Calculated properties

According to HSE06, W at the Zr position in ZrO₂ (space group Pca2₁) (remark: a charge may not be stable; the carriers may be the host's own; a further charge may be stable) has a lowest value of q among the stable charge states of -4 e. According to DD-RSH-CAM, a Cl interstitial in yttrium aluminum garnet (Al₅Y₃O₁₂) (remark: a lower state may be missing; a further charge may be stable; the guest may have taken a host atom's site; this method missed its lab check) has a lowest value of q among the stable charge states of -1 e. According to DD-RSH-CAM, a Ru interstitial in Ta₃N₅ (space group Cmcm) (remark: a lower state may be missing; a further charge may be stable; this method missed its lab check) has a lowest value of q among the stable charge states of 0.00 e. At the DD-RSH-CAM level, Er at the C position in 4H-SiC (space group P6₃mc) (at the 2a Wyckoff position with 4 Si nearest neighbours, average distance 1.89 Å) (remark: a further charge may be stable; this method missed its lab check) shows a lowest value of q among the stable charge states of -1 e. According to HSE06, Co on Al's site in AlSb (space group F-43m) (remark: a charge may not be stable; this method missed its lab check) has a lowest value of q among the stable charge states of -2 e. According to DD-RSH-CAM, Bi at the Si position in beta-Si₃N₄ (remark: a charge may not be stable; the carriers may be the host's own; a further charge may be stable; this method missed its lab check) has a lowest value of q among the stable charge states of -5 e. According to HSE06, H at the O position in hexagonal La₂O₃ (substitutional site 1a, first coordination shell 6 × La and 6 × O, average site-to-neighbour distance 2.94 Å) (remark: a further charge may be stable; this method missed its lab check) has a lowest value of q among the stable charge states of 0.00 e. According to DD-RSH-CAM, Be at the W position in tungstenite (WS₂) (space group P6₃/mmc) (remark: a lower state may be missing) has a lowest value of q among the stable charge states of -2 e.